Simulation summary

[hybrid DFT (HSE06)] diamond cubic Si (Fd-3m): theoretical Eg (direct) = 3.327 eV [measured: smallest direct gap = 3.37 eV (298 K)]
[LDA (VWN)] ordered W0.5Mo0.5S2, two-dimensional crystal, +1.5% in-plane biaxial strain: theoretical Eg (direct) = 1.663 eV
[DFT-PBEsol] NbTaO5 (Pmm2, #25), shear strain of +2.25% between the [100] and [001] directions: theoretical Eg (direct) = 2.555 eV
[HSE03] SrPbTi2O6 (I4mm): theoretical Eg (direct) = 3.247 eV